LDA predicts that In3Ga3P4Sb2 [Cm, #8] (remark: doubtful: it includes the strain energy of another functional's geometry) has a mixing enthalpy with respect to Cm Ga3P2Sb and Cm In3P2Sb of 5.435 meV atom⁻¹.